Relaxed structures from a DFT study of interstitial H near the interface of Al2O3 on Al0.25Ga0.75N(0001)

They can include metastable forms and reference structures, such as a clean host or a free molecule. Learned potentials proposed many of the starting structures, and made any amorphous part.

A periodic cell (Al142Ga112H9N150O158, charge +1), relaxed in HSE06:
571
Lattice="11.037 11.47 0 -11.92 11.47 0 -0.3357 -0.4538 23.5157" pbc="T T T"
N -8.437 12.366 0.015
N 3.043 12.359 0.019
N 5.125 14.653 0.043
N 2.533 4.006 0.126
N -0.534 4.799 0.12
N -3.644 5.5 0.071
N 0.795 10.095 0.068
N -6.339 14.668 0.058
N 2.072 15.471 0.11
N -1 16.273 0.126
N 0.352 21.57 0.067
N 0.35 1.69 0.207
N 4.714 6.298 0.239
N -4.568 8.601 0.187
N 6.919 8.588 0.208
N -7.544 9.335 0.25
N -0.099 13.161 0.209
N -3.214 13.894 0.157
N 8.275 13.872 0.159
N 4.257 17.765 0.203
N 1.726 7.086 0.286
N -1.448 7.852 0.327
N 3.945 9.33 0.262
N -2.371 10.933 0.323
N 9.108 10.922 0.339
N -5.393 11.645 0.321
N 6.089 11.639 0.322
N 1.278 18.555 0.283
N -1.892 19.311 0.34
N -4.105 16.988 0.484
Al -6.76 12.935 0.731
Al 4.723 12.935 0.732
Ga -9.746 13.656 0.731
Ga 1.735 13.652 0.725
Ga 6.897 15.195 0.69
Ga -1.012 3.013 0.758
Ga 1.213 5.258 0.81
Ga -1.916 6.007 0.81
Ga -4.95 6.769 0.779
Ga -8.918 10.633 0.761
Ga 2.558 10.629 0.765
Ga -0.529 11.342 0.811
Ga -1.451 14.476 0.776
Ga -4.606 15.126 0.803
Ga -7.609 15.937 0.797
Ga 3.867 15.939 0.763
Ga 0.778 16.724 0.808
Al 3.036 19.048 0.848
Ga -0.97 22.82 0.818
Ga 6.455 6.846 0.933
Al 3.466 7.583 0.862
Ga 0.343 8.358 0.858
Ga -2.823 9.1 0.897
Ga 8.663 9.105 0.926
Al -5.825 9.841 0.861
Al 5.656 9.852 0.872
Al -3.643 12.189 0.884
Al 7.835 12.196 0.889
Ga -2.278 17.502 0.927
Ga -0.087 19.838 0.862
N -0.973 2.975 2.71
N -4.967 6.804 2.734
N 3.385 7.566 2.747
N -5.83 9.897 2.746
N -8.936 10.675 2.721
N 2.542 10.672 2.724
N -6.759 12.872 2.677
N 4.72 12.869 2.675
N -9.775 13.645 2.704
N 1.702 13.643 2.701
N -1.417 14.446 2.722
N 6.946 15.201 2.688
N 3.863 15.965 2.723
N 2.945 19.035 2.733
N 4.307 4.497 2.751
N 1.23 5.307 2.762
N -1.877 6.018 2.764
N 6.494 6.824 2.842
N 0.381 8.312 2.797
N -2.765 9.096 2.813
N 8.716 9.094 2.837
N 5.652 9.898 2.757
N -0.539 11.375 2.753
N 10.94 11.376 2.757
N -3.686 12.159 2.761
N 7.791 12.157 2.766
N -4.535 15.186 2.762
N 0.786 16.775 2.759
N -2.301 17.494 2.844
N -0.059 19.784 2.8
Ga -7.62 9.37 3.348
Al -5.427 11.656 3.341
Al 6.051 11.663 3.346
Al -8.488 12.405 3.341
Al 2.993 12.405 3.339
Ga 5.187 14.67 3.32
Ga 2.102 15.448 3.347
Ga 0.355 1.705 3.36
Ga 2.534 3.98 3.357
Ga -0.541 4.753 3.384
Ga -3.657 5.508 3.357
Ga 4.717 6.289 3.405
Al 1.666 7.05 3.383
Ga -1.422 7.81 3.384
Ga -4.536 8.582 3.404
Ga 3.857 9.373 3.359
Ga 0.8 10.119 3.402
Ga -2.323 10.89 3.396
Ga 9.156 10.901 3.406
Ga -0.081 13.167 3.361
Ga -3.187 13.936 3.391
Ga 8.283 13.953 3.357
Ga -6.306 14.66 3.361
Ga -0.964 16.212 3.42
Ga -4.099 16.979 3.406
Ga 4.302 17.757 3.35
Al 1.233 18.518 3.379
Ga -1.852 19.298 3.427
Ga 0.362 21.595 3.404
Ga 6.944 8.611 3.457
N -5.404 11.652 5.241
N 6.074 11.653 5.246
N 0.306 1.725 5.315
N -2.702 2.48 5.315
N 2.534 3.979 5.306
N -0.558 4.71 5.342
N -3.674 5.547 5.31
N -6.689 6.317 5.307
N 4.778 6.317 5.347
N 1.656 7.038 5.28
N -1.451 7.84 5.334
N -7.645 9.39 5.297
N 3.834 9.39 5.308
N -10.658 10.131 5.346
N 0.82 10.129 5.346
N -2.311 10.84 5.346
N -8.522 12.37 5.257
N 2.958 12.37 5.256
N -0.133 13.192 5.316
N -3.139 13.944 5.338
N -6.287 14.685 5.307
N 5.198 14.687 5.278
N 2.098 15.449 5.298
N -4.115 17.017 5.346
N 1.217 18.507 5.276
N -4.496 8.564 5.354
N 6.984 8.576 5.392
N 9.167 10.845 5.354
N -0.992 16.175 5.366
N -1.888 19.318 5.364
Ga 2.089 2.194 5.949
Al -0.981 2.962 5.949
Ga -4.069 3.737 5.918
Ga 4.305 4.506 5.912
Ga -1.881 6.028 5.923
Al -4.953 6.807 5.908
Al 6.521 6.813 5.93
Ga -8.052 7.584 5.914
Ga 3.414 7.59 5.933
Ga 0.339 8.33 5.941
Al -2.75 9.086 5.932
Ga -5.851 9.869 5.912
Ga 5.622 9.881 5.932
Al -8.932 10.633 5.925
Al 2.544 10.636 5.928
Ga -3.639 12.145 5.934
Ga 7.838 12.157 5.931
Ga -6.752 12.894 5.91
Ga 4.729 12.905 5.903
Ga 1.652 13.664 5.947
Ga -4.511 15.202 5.935
Ga 3.876 15.979 5.89
Ga -2.316 17.5 5.94
Ga -0.091 19.803 5.948
Ga -0.093 -0.076 5.967
Ga 1.213 5.257 5.956
Al 8.732 9.097 5.956
Ga -0.536 11.389 5.965
Al -1.415 14.425 5.963
Ga 0.785 16.726 5.961
N 4.264 4.498 7.846
N -4.946 6.808 7.796
N 6.529 6.813 7.812
N -2.728 9.1 7.828
N 8.752 9.106 7.845
N -8.913 10.607 7.823
N 2.564 10.61 7.828
N 3.83 15.967 7.83
N -0.059 -0.048 7.922
N 2.054 2.229 7.924
N -0.983 2.908 7.859
N -4.043 3.703 7.87
N 1.247 5.228 7.931
N -1.863 6.014 7.864
N -8.045 7.624 7.865
N 3.426 7.628 7.881
N 0.345 8.317 7.889
N -5.894 9.876 7.859
N 5.58 9.883 7.874
N -0.501 11.419 7.921
N -3.637 12.174 7.888
N 7.841 12.18 7.888
N -6.762 12.913 7.857
N 4.717 12.919 7.853
N 1.617 13.698 7.922
N -1.418 14.375 7.867
N -4.484 15.171 7.881
N 0.813 16.699 7.931
N -2.301 17.485 7.875
N -0.091 19.789 7.892
Ga -6.72 6.299 8.413
Ga 4.753 6.303 8.421
Ga -4.518 8.618 8.437
Ga 6.958 8.625 8.447
Ga -6.297 14.705 8.439
Ga 5.186 14.708 8.441
Al 0.326 1.692 8.542
Al -2.732 2.453 8.462
Al 2.566 3.971 8.484
Ga -0.575 4.721 8.507
Ga -3.639 5.524 8.468
Ga 1.673 7.054 8.514
Ga -1.424 7.794 8.506
Al -7.622 9.379 8.465
Al 3.852 9.384 8.476
Ga -10.67 10.099 8.537
Ga 0.807 10.096 8.538
Ga -2.284 10.885 8.503
Ga 9.194 10.895 8.507
Ga -5.419 11.659 8.501
Ga 6.058 11.669 8.508
Ga -8.529 12.391 8.505
Ga 2.955 12.394 8.511
Al -0.108 13.157 8.544
Al -3.169 13.918 8.458
Al 2.135 15.439 8.477
Ga -1.009 16.19 8.506
Ga -4.081 16.998 8.47
Ga 1.242 18.527 8.508
Ga -1.86 19.269 8.509
N -2.702 2.474 10.345
N -6.707 6.277 10.333
N 4.767 6.281 10.338
N -3.137 13.941 10.336
N 2.649 3.979 10.393
N -3.666 5.536 10.417
N -4.538 8.696 10.371
N 6.938 8.702 10.379
N -7.623 9.413 10.362
N 3.854 9.416 10.37
N -6.319 14.739 10.371
N 5.165 14.74 10.377
N 2.217 15.447 10.384
N -4.108 17.01 10.415
N 0.3 1.683 10.492
N -0.604 4.7 10.479
N 1.692 7.027 10.487
N -1.417 7.76 10.453
N -10.628 10.046 10.5
N 0.852 10.043 10.503
N -2.262 10.883 10.451
N 9.216 10.889 10.451
N -5.453 11.672 10.462
N 6.023 11.68 10.468
N -8.555 12.359 10.47
N 2.931 12.361 10.48
N -0.131 13.148 10.491
N -1.038 16.171 10.475
N 1.258 18.501 10.478
N -1.855 19.234 10.452
Ga -4.073 3.717 10.921
Ga 1.232 5.198 10.895
Ga -4.514 15.187 10.897
Ga 0.802 16.67 10.878
Al -1.022 2.934 11.043
Al 4.382 4.562 10.979
Ga -4.973 6.865 10.956
Ga 6.503 6.868 10.958
Ga -7.979 7.597 10.969
Ga 3.494 7.6 10.97
Ga -2.731 9.106 11
Ga 8.749 9.112 10.996
Al -5.882 9.904 10.983
Al 5.594 9.913 10.99
Ga -3.634 12.163 11.049
Ga -6.796 12.977 11.006
Ga 4.685 12.984 11.029
Al -1.454 14.401 11.028
Al 3.945 16.03 10.985
Ga 2.081 2.226 11.054
Ga 0.339 8.255 11.145
Al -8.925 10.6 11.101
Al 2.554 10.602 11.111
Ga 7.842 12.163 11.061
Ga 1.649 13.699 11.062
Ga -0.097 19.727 11.139
Ga -1.94 6.011 11.171
Ga -11.978 11.288 11.183
Ga -0.498 11.285 11.184
Ga -2.377 17.483 11.157
H -3.588 12.215 12.59
H 7.882 12.196 12.601
O 1.156 4.98 12.726
O -4.871 7.341 12.722
O 6.602 7.35 12.722
O -6.141 9.895 12.723
O 5.331 9.916 12.73
O -4.585 14.822 12.72
O -7.176 16.231 12.744
O 0.753 16.457 12.705
O -7.592 7.472 12.771
O 3.881 7.485 12.772
O -2.405 8.954 12.822
O -7.183 13.468 12.82
O 6.898 14.835 12.755
O 4.302 16.222 12.751
O -2.845 20.436 12.816
O -1.07 2.974 12.871
O -8.884 10.784 12.897
O 2.591 10.786 12.908
O 4.306 13.481 12.852
O -1.498 14.434 12.851
O 1.867 2.405 12.979
O -2.469 6.109 13.009
O 0.238 7.869 13.048
O -0.239 10.718 12.991
O 1.447 13.893 12.983
O -2.908 17.593 12.988
O -0.192 19.342 13.039
O -0.679 22.197 12.99
Al -3.756 19.121 13.543
Al -3.315 7.642 13.555
Al -6.232 14.831 13.585
Al 5.256 14.846 13.63
Al 0.085 15.033 13.647
Al 0.517 3.547 13.665
Al -6.147 8.284 13.69
Al 5.325 8.302 13.687
Al -3.158 14.288 13.703
Al -2.717 2.848 13.754
Al 4.003 6.044 13.788
Al 0.84 6.366 13.784
Al -7.312 10.718 13.821
Al 4.166 10.747 13.839
Al 3.565 17.501 13.793
Al 0.421 17.84 13.763
Al -0.898 9.183 13.943
Al -8.596 13.591 13.947
Al -1.339 20.658 13.937
Al 2.89 13.625 13.984
Al -10.336 11.147 14.183
Al 1.151 11.136 14.183
O -0.362 5.367 14.611
O 2.418 6.167 14.647
O -3.209 12.739 14.622
O 8.261 12.751 14.634
O -0.78 16.801 14.556
O 1.983 17.636 14.646
O 6.976 8.568 14.742
Al -2.143 5.705 14.796
O -4.504 8.554 14.752
O -6.37 11.851 14.802
O 5.121 11.866 14.828
O -7.795 14.965 14.794
O 3.718 14.989 14.85
Al -2.561 17.168 14.753
O -6.366 6.772 14.915
O 5.11 6.784 14.91
O -7.229 9.295 14.861
O 4.249 9.31 14.865
O -1.882 7.6 14.993
O -8.812 12.135 14.982
O 2.682 12.143 14.992
O -5.229 14.346 15.031
O -2.907 15.425 14.979
O -2.295 19.077 14.959
O 0.453 0.795 15.076
O -2.446 3.955 15.056
O 0.759 9.637 15.128
O -1.988 10.186 15.114
O 9.489 10.195 15.114
O 0.022 12.259 15.06
O 6.26 14.379 15.092
O 0.32 21.113 15.115
Al -1.73 11.904 15.247
Al 9.737 11.916 15.266
O 0.842 3.352 15.403
Al -4.866 12.536 15.412
Al 6.617 12.557 15.446
O 0.428 14.806 15.383
O -3.949 5.849 15.54
O -4.38 17.328 15.516
Al -3.459 9.533 15.832
Al 8.013 9.551 15.825
Al -4.961 7.235 16.008
Al 6.525 7.243 15.987
Al -4.418 15.59 16.087
Al -3.969 4.137 16.188
Al -0.118 4.746 16.335
Al -7.396 12.206 16.333
Al -0.509 16.193 16.284
Al 2.359 6.347 16.416
O -4.205 10.999 16.393
O 7.286 11.011 16.414
Al 4.088 12.218 16.36
Al 1.936 17.815 16.414
Al -7.438 9.022 16.549
Al 0.129 13.384 16.548
Al -7.63 15.302 16.511
Al 0.552 1.935 16.558
Al 4.039 9.029 16.551
Al 3.92 15.319 16.592
O -8.954 8.096 16.734
O 2.527 8.094 16.741
O -2.131 17.162 16.72
O -1.156 1.283 16.791
O -1.727 5.692 16.832
Al 0.994 9.101 16.778
O -1.582 12.727 16.776
Al 0.566 20.582 16.761
O 0.749 6.14 16.887
Al -1.831 7.473 16.913
O 0.319 17.597 16.852
Al -2.253 18.955 16.854
O -3.488 8.175 16.984
O -5.765 12.798 17.014
O 5.721 12.798 17.05
O -3.912 19.645 16.955
O -8.11 13.717 17.112
O 3.381 13.726 17.141
O -6.032 15.854 17.081
O -6.165 7.941 17.224
O 5.332 7.956 17.218
O 5.494 15.881 17.239
O 3.258 5.088 17.273
O -0.669 8.776 17.31
O -7.527 10.653 17.293
O 3.965 10.654 17.308
O 2.832 16.573 17.294
O -1.098 20.251 17.282
O -0.639 14.877 17.528
O -0.198 3.414 17.562
O -3.409 15.152 17.569
O -2.981 3.701 17.675
Al -4.758 11.746 17.911
Al 6.731 11.744 17.939
Al -2.305 13.835 17.916
Al -1.862 2.384 17.96
O -10.398 12.81 18.013
O 1.073 12.797 18.009
O -9.919 9.805 18.362
O 1.569 9.799 18.369
Al -2.772 16.708 18.373
Al -2.401 5.247 18.565
O -3.436 12.572 18.627
O 8.054 12.567 18.657
Al -8.707 13.686 18.77
Al 2.818 13.7 18.818
Al -6.111 16.017 18.836
O -2.196 18.544 18.789
O -1.754 7.119 18.873
Al -6.419 7.584 18.947
Al 5.076 7.593 18.933
Al -1.625 20.704 18.941
Al -1.2 9.212 18.983
O -5.581 10.708 19.081
O 5.916 10.681 19.098
Al -10.395 11.384 19.108
Al 1.08 11.38 19.107
Al 5.442 16.017 19.058
O 2.106 3.595 19.226
Al 2.933 5.215 19.246
O 4.658 5.92 19.245
O -2.798 10.027 19.229
O 8.694 10 19.23
Al -7.4 10.566 19.208
Al 4.089 10.566 19.219
O -0.637 10.93 19.197
O 1.65 15.058 19.231
Al 2.478 16.688 19.242
O -1.074 22.408 19.177
Al 0.272 3.375 19.347
O -7.749 8.729 19.266
O 3.749 8.726 19.277
Al -0.181 14.837 19.321
O -4.447 16.648 19.259
O 4.199 17.392 19.308
O 1.694 6.553 19.384
O -1.306 16.308 19.447
O 1.225 18.028 19.351
O -0.923 2.069 19.497
O -0.84 4.845 19.509
Al 1.946 8.363 19.535
O -8.525 11.998 19.47
O 2.959 11.99 19.478
O -1.39 13.547 19.471
O -7.13 14.706 19.503
O 4.332 14.668 19.537
Al 1.488 19.831 19.521
O -3.956 5.12 19.581
Al -2.087 11.867 19.562
Al 9.405 11.869 19.579
Al -0.188 6.576 19.701
Al -4.378 9.608 19.726
Al 7.12 9.577 19.735
Al -0.645 18.038 19.659
O -4.998 8.021 19.814
O 6.502 7.981 19.827
O -0.351 19.891 19.94
O 0.12 8.428 19.961
O -10.34 11.124 21.02
O 1.141 11.121 21.023
Al -4.308 16.556 20.981
O 0.558 3.551 21.227
O 3.123 5.013 21.181
O -7.507 10.528 21.187
O 3.983 10.527 21.198
O -5.22 13.492 21.183
O 6.26 13.473 21.229
O 0.064 15.02 21.217
O 2.586 16.514 21.173
O -9.452 8.584 21.34
O -2.657 12.022 21.293
O 8.834 11.985 21.3
O 2.044 8.586 21.353
O -8.49 13.68 21.427
O 2.944 13.674 21.428
Al 4.77 14.328 21.422
Al -6.695 14.355 21.373
O -3.073 15.328 21.448
O 5.338 16.151 21.425
O -1.142 17.748 21.429
O -2.552 3.766 21.483
Al -3.9 5.047 21.518
O -0.674 6.293 21.464
O 7.249 9.626 21.51
O -4.256 9.682 21.498
Al -8.736 11.849 21.547
Al 2.736 11.845 21.549
O -6.006 16.208 21.461
O -3.475 6.847 21.61
O 4.818 7.55 21.613
O -6.671 7.559 21.6
O -1.466 9.204 21.623
Al 0.468 9.519 21.632
O -3.931 18.204 21.623
O -1.91 20.638 21.647
Al 0.022 20.987 21.634
Al -0.894 4.47 21.718
Al 1.774 15.029 21.735
Al -1.359 15.952 21.729
Al 2.254 3.557 21.756
Al -4.868 7.997 21.757
Al 6.607 7.965 21.779
Al -3.628 13.524 21.779
Al 7.876 13.51 21.78
Al 4.013 17.283 21.85
Al 4.511 5.81 21.895
Al -7.826 8.92 21.897
Al 3.662 8.923 21.91
Al -1.864 7.465 22.015
Al -2.743 10.404 22.018
Al 8.744 10.382 22.037
Al -2.308 18.907 22.031
H 0.008 1.213 22.704
H -0.445 12.687 22.706
H 1.358 6.661 22.783
H -5.702 11.163 22.813
H 5.776 11.17 22.814
H 0.92 18.127 22.78
H -4.483 16.619 23.005
